Relaxed structures from a DFT study of CH2CHCH2 adsorbed on Si-terminated MnP-type RhSi(011) (axes b < a < c) precovered with 6.3 Cl per nm²

They can include metastable forms and reference structures, such as a clean host or a free molecule. Learned potentials proposed many of the starting structures, and made any amorphous part.

A slab (C3Cl10H5Rh48Si48), relaxed in rev-vdW-DF2 with the first 48 atoms held:
114
Lattice="13.2151 0 0 -5.5688 11.9845 0 0 0 22.5" pbc="T T F"
Si 12.645 1.027 6
Si 5.431 1.414 6
Si 7.949 4.023 6
Si 0.735 4.41 6
Si 3.253 7.019 6
Si 9.255 7.406 6
Si -1.443 10.016 6
Si 4.559 10.403 6
Rh 10.353 0.718 6.726
Rh 1.421 2.201 6.726
Rh 5.657 3.714 6.726
Rh 9.94 5.197 6.726
Rh 0.961 6.71 6.726
Rh 5.244 8.194 6.726
Rh -3.735 9.707 6.726
Rh 0.548 11.19 6.726
Rh 3.475 0.243 6.992
Rh 7.711 1.756 6.992
Rh -1.221 3.239 6.992
Rh 3.015 4.752 6.992
Rh 7.298 6.235 6.992
Rh -1.681 7.748 6.992
Rh 2.602 9.231 6.992
Rh 6.838 10.744 6.992
Si 3.701 2.543 7.718
Si 9.702 2.93 7.718
Si -0.995 5.539 7.718
Si 5.006 5.926 7.718
Si 7.524 8.535 7.718
Si 0.31 8.922 7.718
Si 2.828 11.531 7.718
Si -4.386 11.918 7.718
Si 0.161 2.173 8.795
Si 6.162 2.559 8.795
Si 8.68 5.169 8.795
Si 1.466 5.556 8.795
Si 3.984 8.165 8.795
Si -3.23 8.552 8.795
Si -0.712 11.161 8.795
Si 5.289 11.548 8.795
Rh 6.848 0.35 9.521
Rh 11.084 1.863 9.521
Rh 2.152 3.346 9.521
Rh 6.388 4.859 9.521
Rh -2.544 6.343 9.521
Rh 1.692 7.856 9.521
Rh 5.975 9.339 9.521
Rh -3.004 10.852 9.521
Rh 4.228 1.394 9.713
Rh 8.443 2.929 9.721
Rh 8.063 7.391 9.742
Rh -0.96 8.927 9.712
Rh 3.368 10.403 9.741
Rh 7.569 11.931 9.727
Rh -0.459 4.404 9.797
Rh 3.736 5.918 9.757
Si 9.13 0.694 10.537
Si 1.927 1.076 10.476
Si 4.412 3.714 10.488
Si 10.463 4.064 10.507
Si -0.273 6.732 10.485
Si 5.776 7.078 10.49
Si 8.249 9.712 10.515
Si 1.08 10.059 10.48
Si 0.955 3.405 11.614
Si 9.503 6.451 11.636
Si 5.622 0.429 11.67
Si 11.61 0.784 11.654
Si 6.974 3.831 11.683
Si 2.271 6.874 11.659
Si 4.765 9.484 11.656
Si -2.493 9.761 11.708
Rh 3.283 0.137 12.158
Rh 7.694 1.594 12.169
Rh -1.652 7.574 12.209
Rh 6.854 10.605 12.21
Rh -1.364 3.111 12.327
Rh 2.965 4.605 12.288
Rh 7.158 6.15 12.277
Rh 2.434 9.202 12.256
Rh 4.999 2.628 12.423
Rh 9.238 4.182 12.438
Rh 4.534 7.168 12.418
Rh -0.208 10.139 12.396
Rh 0.706 1.173 12.524
Rh 0.334 5.598 12.473
Rh 8.784 8.609 12.509
Rh 4.122 11.62 12.68
Si 5.215 4.955 13.241
Si 9.787 2.002 13.307
Si 2.798 2.206 13.306
Si -1.957 5.368 13.284
Si 0.506 7.992 13.278
Si -4.19 10.939 13.321
Si 1.758 11.364 13.268
Si 6.37 8.487 13.362
Cl -0.552 2.097 14.438
Cl 1.729 4.947 14.385
Cl 8.051 7.03 14.455
C 4.581 9.921 15.049
C 4.704 11.29 15.031
C 5.715 8.983 15.113
H 3.575 9.489 15.103
H 5.691 11.748 15.135
Cl 9.399 2.489 15.309
Cl 5.389 4.9 15.314
Cl -2.117 5.569 15.34
Cl 0.678 8.04 15.349
Cl 1.231 11.632 15.275
H 3.851 11.889 15.346
Cl 3.063 2.085 15.357
Cl -3.968 10.778 15.389
H 5.439 8.05 15.627
H 6.589 9.44 15.607

A slab (C3Cl10H5Rh48Si48), relaxed in rev-vdW-DF2 with the first 48 atoms held:
114
Lattice="13.2151 0 0 -5.5688 11.9845 0 0 0 22.5" pbc="T T F"
Si 12.645 1.027 6
Si 5.431 1.414 6
Si 7.949 4.023 6
Si 0.735 4.41 6
Si 3.253 7.019 6
Si 9.255 7.406 6
Si -1.443 10.016 6
Si 4.559 10.403 6
Rh 10.353 0.718 6.726
Rh 1.421 2.201 6.726
Rh 5.657 3.714 6.726
Rh 9.94 5.197 6.726
Rh 0.961 6.71 6.726
Rh 5.244 8.194 6.726
Rh -3.735 9.707 6.726
Rh 0.548 11.19 6.726
Rh 3.475 0.243 6.992
Rh 7.711 1.756 6.992
Rh -1.221 3.239 6.992
Rh 3.015 4.752 6.992
Rh 7.298 6.235 6.992
Rh -1.681 7.748 6.992
Rh 2.602 9.231 6.992
Rh 6.838 10.744 6.992
Si 3.701 2.543 7.718
Si 9.702 2.93 7.718
Si -0.995 5.539 7.718
Si 5.006 5.926 7.718
Si 7.524 8.535 7.718
Si 0.31 8.922 7.718
Si 2.828 11.531 7.718
Si -4.386 11.918 7.718
Si 0.161 2.173 8.795
Si 6.162 2.559 8.795
Si 8.68 5.169 8.795
Si 1.466 5.556 8.795
Si 3.984 8.165 8.795
Si -3.23 8.552 8.795
Si -0.712 11.161 8.795
Si 5.289 11.548 8.795
Rh 6.848 0.35 9.521
Rh 11.084 1.863 9.521
Rh 2.152 3.346 9.521
Rh 6.388 4.859 9.521
Rh -2.544 6.343 9.521
Rh 1.692 7.856 9.521
Rh 5.975 9.339 9.521
Rh -3.004 10.852 9.521
Rh 3.739 5.936 9.714
Rh -0.951 8.944 9.74
Rh 3.361 10.39 9.707
Rh 7.582 11.938 9.739
Rh 4.233 1.407 9.793
Rh 8.435 2.923 9.754
Rh -0.469 4.386 9.755
Rh 8.075 7.412 9.759
Si 9.101 0.718 10.493
Si 1.946 1.075 10.525
Si 4.419 3.74 10.478
Si 10.462 4.079 10.505
Si -0.295 6.727 10.485
Si 5.795 7.055 10.489
Si 8.247 9.699 10.535
Si 1.06 10.069 10.465
Si 5.632 0.401 11.597
Si 11.645 0.796 11.639
Si 1.004 3.45 11.655
Si 6.973 3.891 11.659
Si 9.469 6.46 11.727
Si 2.252 6.795 11.699
Si 4.761 9.436 11.651
Si -2.519 9.762 11.675
Rh 2.429 9.157 12.14
Rh 3.045 4.583 12.213
Rh -1.672 7.574 12.232
Rh 6.825 10.588 12.191
Rh 3.328 0.115 12.334
Rh 7.634 1.602 12.263
Rh -1.335 3.128 12.282
Rh 7.126 6.188 12.293
Rh 9.236 4.153 12.449
Rh 0.312 5.609 12.42
Rh 4.503 7.149 12.391
Rh 4.121 11.634 12.444
Rh 0.688 1.175 12.5
Rh 5.024 2.602 12.452
Rh -0.185 10.151 12.497
Rh 8.778 8.579 12.651
Si 9.845 1.946 13.28
Si 2.77 2.367 13.301
Si 5.199 4.998 13.278
Si -1.961 5.33 13.256
Si 0.535 7.939 13.271
Si 6.418 8.402 13.271
Si -4.3 11.005 13.346
Si 1.907 11.195 13.291
Cl 6.415 1.99 14.359
Cl -0.476 2.182 14.398
Cl -1.256 11.242 14.431
H -2.573 8.961 14.735
H 9.339 6.899 14.888
C 8.826 7.857 14.926
C -3.658 9.034 14.857
C -4.194 10.405 15.149
Cl 5.61 8.805 15.186
Cl 9.687 2.042 15.347
Cl 5.362 5.073 15.346
Cl -1.96 5.359 15.343
Cl 0.881 7.697 15.304
Cl 2.152 11.067 15.343
Cl 2.721 2.482 15.373
H 7.843 7.849 15.392
H 7.997 10.38 15.553
H -3.533 11.004 15.79

A slab (C3Cl10H5Rh48Si48), relaxed in rev-vdW-DF2 with the first 48 atoms held:
114
Lattice="13.2151 0 0 -5.5688 11.9845 0 0 0 22.5" pbc="T T F"
Si 12.645 1.027 6
Si 5.431 1.414 6
Si 7.949 4.023 6
Si 0.735 4.41 6
Si 3.253 7.019 6
Si 9.255 7.406 6
Si -1.443 10.016 6
Si 4.559 10.403 6
Rh 10.353 0.718 6.726
Rh 1.421 2.201 6.726
Rh 5.657 3.714 6.726
Rh 9.94 5.197 6.726
Rh 0.961 6.71 6.726
Rh 5.244 8.194 6.726
Rh -3.735 9.707 6.726
Rh 0.548 11.19 6.726
Rh 3.475 0.243 6.992
Rh 7.711 1.756 6.992
Rh -1.221 3.239 6.992
Rh 3.015 4.752 6.992
Rh 7.298 6.235 6.992
Rh -1.681 7.748 6.992
Rh 2.602 9.231 6.992
Rh 6.838 10.744 6.992
Si 3.701 2.543 7.718
Si 9.702 2.93 7.718
Si -0.995 5.539 7.718
Si 5.006 5.926 7.718
Si 7.524 8.535 7.718
Si 0.31 8.922 7.718
Si 2.828 11.531 7.718
Si -4.386 11.918 7.718
Si 0.161 2.173 8.795
Si 6.162 2.559 8.795
Si 8.68 5.169 8.795
Si 1.466 5.556 8.795
Si 3.984 8.165 8.795
Si -3.23 8.552 8.795
Si -0.712 11.161 8.795
Si 5.289 11.548 8.795
Rh 6.848 0.35 9.521
Rh 11.084 1.863 9.521
Rh 2.152 3.346 9.521
Rh 6.388 4.859 9.521
Rh -2.544 6.343 9.521
Rh 1.692 7.856 9.521
Rh 5.975 9.339 9.521
Rh -3.004 10.852 9.521
Rh -0.456 4.393 9.721
Rh 3.739 5.93 9.699
Rh -0.946 8.944 9.746
Rh 3.361 10.39 9.709
Rh 7.565 11.93 9.707
Rh 4.238 1.407 9.794
Rh 8.447 2.939 9.8
Rh 8.052 7.382 9.765
Si 9.106 0.72 10.516
Si 1.943 1.079 10.518
Si 4.416 3.728 10.467
Si 10.481 4.084 10.501
Si -0.293 6.721 10.492
Si 5.765 7.072 10.492
Si 8.23 9.716 10.468
Si 1.067 10.071 10.475
Si 5.667 0.422 11.615
Si 6.955 3.817 11.611
Si 11.653 0.85 11.706
Si 0.959 3.412 11.735
Si 9.526 6.469 11.667
Si 2.259 6.803 11.688
Si 4.768 9.441 11.687
Si -2.437 9.787 11.665
Rh 3.007 4.574 12.147
Rh -1.383 3.204 12.238
Rh 2.444 9.156 12.152
Rh 6.817 10.592 12.159
Rh 3.355 0.123 12.316
Rh 7.646 1.597 12.348
Rh 7.174 6.137 12.305
Rh -1.65 7.599 12.254
Rh 0.697 1.136 12.445
Rh 0.319 5.616 12.428
Rh 4.519 7.147 12.414
Rh 8.815 8.646 12.442
Rh 4.128 11.631 12.449
Rh 5.02 2.639 12.491
Rh 9.202 4.172 12.492
Rh -0.145 10.162 12.524
Si 6.502 8.361 13.243
Si 9.933 1.98 13.29
Si 2.719 2.36 13.32
Si 5.075 4.983 13.293
Si -1.94 5.356 13.29
Si 0.56 7.939 13.283
Si -4.29 10.93 13.294
Si 1.928 11.21 13.323
Cl 6.372 1.98 14.423
Cl 8.003 5.17 14.395
Cl -1.355 11.133 14.421
C 2.554 2.458 15.224
Cl 10.163 1.81 15.342
Cl -2.03 5.619 15.347
Cl 0.963 7.691 15.305
Cl 6.215 8.525 15.287
Cl 4.855 5.169 15.354
Cl -4.463 10.972 15.371
Cl 2.17 11.086 15.376
H 1.527 4.386 15.541
H 2.445 1.418 15.57
H 3.508 2.867 15.59
C 1.39 3.299 15.604
C 0.204 2.799 15.985
H 0.039 1.721 16.057
H -0.625 3.449 16.257

A slab (C3Cl10H5Rh48Si48), relaxed in rev-vdW-DF2 with the first 48 atoms held:
114
Lattice="13.2151 0 0 -5.5688 11.9845 0 0 0 22.5" pbc="T T F"
Si 12.645 1.027 6
Si 5.431 1.414 6
Si 7.949 4.023 6
Si 0.735 4.41 6
Si 3.253 7.019 6
Si 9.255 7.406 6
Si -1.443 10.016 6
Si 4.559 10.403 6
Rh 10.353 0.718 6.726
Rh 1.421 2.201 6.726
Rh 5.657 3.714 6.726
Rh 9.94 5.197 6.726
Rh 0.961 6.71 6.726
Rh 5.244 8.194 6.726
Rh -3.735 9.707 6.726
Rh 0.548 11.19 6.726
Rh 3.475 0.243 6.992
Rh 7.711 1.756 6.992
Rh -1.221 3.239 6.992
Rh 3.015 4.752 6.992
Rh 7.298 6.235 6.992
Rh -1.681 7.748 6.992
Rh 2.602 9.231 6.992
Rh 6.838 10.744 6.992
Si 3.701 2.543 7.718
Si 9.702 2.93 7.718
Si -0.995 5.539 7.718
Si 5.006 5.926 7.718
Si 7.524 8.535 7.718
Si 0.31 8.922 7.718
Si 2.828 11.531 7.718
Si -4.386 11.918 7.718
Si 0.161 2.173 8.795
Si 6.162 2.559 8.795
Si 8.68 5.169 8.795
Si 1.466 5.556 8.795
Si 3.984 8.165 8.795
Si -3.23 8.552 8.795
Si -0.712 11.161 8.795
Si 5.289 11.548 8.795
Rh 6.848 0.35 9.521
Rh 11.084 1.863 9.521
Rh 2.152 3.346 9.521
Rh 6.388 4.859 9.521
Rh -2.544 6.343 9.521
Rh 1.692 7.856 9.521
Rh 5.975 9.339 9.521
Rh -3.004 10.852 9.521
Rh 4.248 1.415 9.738
Rh -0.449 4.412 9.735
Rh 3.753 5.94 9.732
Rh -0.951 8.922 9.723
Rh 7.561 11.928 9.714
Rh 8.445 2.944 9.794
Rh 8.043 7.378 9.759
Rh 3.353 10.383 9.758
Si 9.104 0.727 10.51
Si 1.949 1.08 10.477
Si 4.415 3.719 10.481
Si 10.481 4.086 10.492
Si -0.267 6.696 10.53
Si 5.764 7.075 10.521
Si 8.231 9.724 10.473
Si 1.063 10.061 10.485
Si 5.635 0.427 11.648
Si 6.925 3.822 11.621
Si 9.474 6.438 11.633
Si 2.219 6.722 11.616
Si 11.661 0.846 11.705
Si 0.946 3.436 11.708
Si 4.809 9.453 11.657
Si -2.424 9.822 11.693
Rh 3.315 0.183 12.208
Rh -1.391 3.208 12.217
Rh 3.01 4.539 12.188
Rh -1.7 7.577 12.186
Rh 2.466 9.087 12.235
Rh 6.851 10.598 12.213
Rh 7.65 1.599 12.326
Rh 7.155 6.142 12.326
Rh 0.7 1.15 12.425
Rh 8.823 8.618 12.409
Rh -0.145 10.162 12.445
Rh 4.127 11.625 12.442
Rh 5.017 2.635 12.513
Rh 9.176 4.154 12.475
Rh 4.483 7.147 12.468
Rh 0.32 5.636 12.64
Si 9.939 1.975 13.266
Si 2.717 2.303 13.283
Si 5.081 4.99 13.346
Si -2.034 5.383 13.31
Si 0.394 7.978 13.286
Si 6.549 8.368 13.261
Si -4.162 10.936 13.258
Si 1.882 11.253 13.278
Cl 6.386 1.97 14.418
Cl 8.126 5.24 14.425
Cl 3.154 8.029 14.367
H -0.316 3.561 14.82
H 1.794 4.785 14.921
C -0.343 4.649 14.96
C 0.855 5.335 14.962
C -1.693 5.252 15.181
Cl 10.297 1.798 15.315
Cl 6.473 8.529 15.323
Cl -0.103 8.573 15.255
Cl -3.815 10.727 15.295
Cl 2.157 11.169 15.334
Cl 2.476 2.317 15.355
Cl 4.982 5.015 15.416
H 0.909 6.335 15.385
H 10.824 4.572 15.684
H -1.664 6.237 15.665

A slab (C3Cl10H5Rh48Si48), relaxed in rev-vdW-DF2 with the first 48 atoms held:
114
Lattice="13.2151 0 0 -5.5688 11.9845 0 0 0 22.5" pbc="T T F"
Si 12.645 1.027 6
Si 5.431 1.414 6
Si 7.949 4.023 6
Si 0.735 4.41 6
Si 3.253 7.019 6
Si 9.255 7.406 6
Si -1.443 10.016 6
Si 4.559 10.403 6
Rh 10.353 0.718 6.726
Rh 1.421 2.201 6.726
Rh 5.657 3.714 6.726
Rh 9.94 5.197 6.726
Rh 0.961 6.71 6.726
Rh 5.244 8.194 6.726
Rh -3.735 9.707 6.726
Rh 0.548 11.19 6.726
Rh 3.475 0.243 6.992
Rh 7.711 1.756 6.992
Rh -1.221 3.239 6.992
Rh 3.015 4.752 6.992
Rh 7.298 6.235 6.992
Rh -1.681 7.748 6.992
Rh 2.602 9.231 6.992
Rh 6.838 10.744 6.992
Si 3.701 2.543 7.718
Si 9.702 2.93 7.718
Si -0.995 5.539 7.718
Si 5.006 5.926 7.718
Si 7.524 8.535 7.718
Si 0.31 8.922 7.718
Si 2.828 11.531 7.718
Si -4.386 11.918 7.718
Si 0.161 2.173 8.795
Si 6.162 2.559 8.795
Si 8.68 5.169 8.795
Si 1.466 5.556 8.795
Si 3.984 8.165 8.795
Si -3.23 8.552 8.795
Si -0.712 11.161 8.795
Si 5.289 11.548 8.795
Rh 6.848 0.35 9.521
Rh 11.084 1.863 9.521
Rh 2.152 3.346 9.521
Rh 6.388 4.859 9.521
Rh -2.544 6.343 9.521
Rh 1.692 7.856 9.521
Rh 5.975 9.339 9.521
Rh -3.004 10.852 9.521
Rh -0.461 4.395 9.706
Rh 3.746 5.93 9.709
Rh 3.362 10.388 9.708
Rh 7.563 11.915 9.741
Rh 4.243 1.406 9.799
Rh 8.444 2.933 9.802
Rh 8.066 7.401 9.8
Rh -0.95 8.92 9.79
Si 9.11 0.711 10.513
Si 1.956 1.077 10.482
Si 4.42 3.724 10.48
Si 10.473 4.074 10.479
Si -0.28 6.706 10.515
Si 5.773 7.064 10.499
Si 8.224 9.731 10.495
Si 1.072 10.068 10.49
Si 5.679 0.423 11.623
Si 6.957 3.808 11.617
Si 9.502 6.396 11.616
Si -2.426 9.806 11.599
Si 11.654 0.82 11.683
Si 0.954 3.437 11.688
Si 2.271 6.803 11.688
Si 4.787 9.413 11.686
Rh -1.369 3.162 12.164
Rh 3.011 4.577 12.159
Rh 2.452 9.152 12.165
Rh 3.362 0.13 12.33
Rh 7.179 6.093 12.339
Rh 6.803 10.586 12.28
Rh 0.712 1.143 12.395
Rh 7.657 1.592 12.358
Rh 0.311 5.621 12.446
Rh 4.536 7.132 12.427
Rh -1.73 7.589 12.35
Rh 8.839 8.586 12.449
Rh 4.132 11.611 12.444
Rh 5.016 2.637 12.52
Rh 9.24 4.157 12.518
Rh -0.151 10.163 12.534
Si -4.202 10.947 13.242
Si 9.968 1.948 13.28
Si 2.692 2.368 13.263
Si 5.093 4.966 13.308
Si -1.891 5.215 13.318
Si 0.579 7.941 13.284
Si 6.537 8.311 13.262
Si 1.924 11.208 13.323
Cl 6.383 1.953 14.438
Cl 8.043 5.125 14.43
Cl -3.029 7.986 14.418
Cl -1.46 11.124 14.45
C 6.835 10.512 14.583
H 6.078 11.283 14.764
C 6.401 9.112 14.976
C -4.972 10.938 14.977
Cl 10.319 1.714 15.32
Cl 2.325 2.494 15.309
Cl 0.894 7.714 15.321
H 5.353 9.084 15.314
Cl -1.679 5.106 15.376
Cl 4.871 5.208 15.363
Cl 2.176 11.077 15.382
H -4.953 11.956 15.399
H 7.046 8.639 15.733
H -4.478 10.24 15.669

A slab (Cl10Rh48Si48), relaxed in rev-vdW-DF2 with the first 48 atoms held:
106
Lattice="13.2151 0 0 -5.5688 11.9845 0 0 0 22.5" pbc="T T F"
Si 12.645 1.027 6
Si 5.431 1.414 6
Si 7.949 4.023 6
Si 0.735 4.41 6
Si 3.253 7.019 6
Si 9.255 7.406 6
Si -1.443 10.016 6
Si 4.559 10.403 6
Rh 10.353 0.718 6.726
Rh 1.421 2.201 6.726
Rh 5.657 3.714 6.726
Rh 9.94 5.197 6.726
Rh 0.961 6.71 6.726
Rh 5.244 8.194 6.726
Rh -3.735 9.707 6.726
Rh 0.548 11.19 6.726
Rh 3.475 0.243 6.992
Rh 7.711 1.756 6.992
Rh -1.221 3.239 6.992
Rh 3.015 4.752 6.992
Rh 7.298 6.235 6.992
Rh -1.681 7.748 6.992
Rh 2.602 9.231 6.992
Rh 6.838 10.744 6.992
Si 3.701 2.543 7.718
Si 9.702 2.93 7.718
Si -0.995 5.539 7.718
Si 5.006 5.926 7.718
Si 7.524 8.535 7.718
Si 0.31 8.922 7.718
Si 2.828 11.531 7.718
Si -4.386 11.918 7.718
Si 0.161 2.173 8.795
Si 6.162 2.559 8.795
Si 8.68 5.169 8.795
Si 1.466 5.556 8.795
Si 3.984 8.165 8.795
Si -3.23 8.552 8.795
Si -0.712 11.161 8.795
Si 5.289 11.548 8.795
Rh 6.848 0.35 9.521
Rh 11.084 1.863 9.521
Rh 2.152 3.346 9.521
Rh 6.388 4.859 9.521
Rh -2.544 6.343 9.521
Rh 1.692 7.856 9.521
Rh 5.975 9.339 9.521
Rh -3.004 10.852 9.521
Rh 4.235 1.397 9.708
Rh 8.44 2.938 9.709
Rh 8.067 7.39 9.712
Rh -0.959 8.926 9.71
Rh 3.371 10.388 9.72
Rh 7.572 11.938 9.742
Rh -0.458 4.402 9.795
Rh 3.736 5.917 9.762
Si 9.11 0.719 10.469
Si 1.938 1.081 10.476
Si 4.416 3.717 10.501
Si 10.465 4.068 10.52
Si -0.271 6.725 10.487
Si 5.778 7.074 10.477
Si 8.23 9.713 10.49
Si 1.081 10.066 10.47
Si 0.97 3.416 11.618
Si 5.645 0.44 11.69
Si 11.648 0.795 11.665
Si 6.985 3.841 11.701
Si 9.498 6.43 11.713
Si 2.281 6.862 11.671
Si 4.796 9.445 11.723
Si -2.442 9.79 11.703
Rh 3.311 0.163 12.154
Rh 7.695 1.599 12.155
Rh 7.157 6.191 12.203
Rh -1.647 7.578 12.2
Rh 2.448 9.195 12.218
Rh 6.859 10.584 12.234
Rh -1.337 3.112 12.334
Rh 2.972 4.602 12.316
Rh 5.01 2.637 12.43
Rh 4.54 7.15 12.427
Rh 8.826 8.612 12.438
Rh -0.178 10.149 12.403
Rh 0.729 1.173 12.529
Rh 9.244 4.146 12.458
Rh 0.337 5.61 12.492
Rh 4.119 11.643 12.453
Si 9.801 1.942 13.309
Si 2.814 2.221 13.316
Si 5.266 4.96 13.255
Si -1.962 5.356 13.289
Si 0.515 7.998 13.283
Si 6.543 8.329 13.278
Si -4.152 10.932 13.291
Si 1.821 11.331 13.259
Cl -0.485 2.115 14.427
Cl 1.737 4.969 14.403
Cl 5.552 4.834 15.301
Cl -2.268 5.574 15.324
Cl 0.61 8.052 15.348
Cl 6.264 8.525 15.322
Cl -3.802 10.679 15.317
Cl 1.47 11.575 15.284
Cl 3.076 2.093 15.364
Cl 9.598 2.072 15.367
